DFT results

According to PET-OMat-S (machine-learned potential), AlN2W (P3m1) has a shear modulus (Hill average) of 87.92 GPa, a Young's modulus (Hill average) of 234.5 GPa, an elastic constant C11 of 333.6 GPa, an elastic constant C12 of 184.9 GPa, an elastic constant C13 of 149.6 GPa and an elastic constant C33 of 495.6 GPa.

According to r²SCAN, Al5MoTi2 (P4/mmm) has a shear modulus (Hill average) of 72.61 GPa, a Young's modulus (Hill average) of 183.9 GPa, an elastic constant C11 of 183.0 GPa, an elastic constant C12 of 136.0 GPa, an elastic constant C13 of 81.87 GPa and an elastic constant C33 of 216.6 GPa.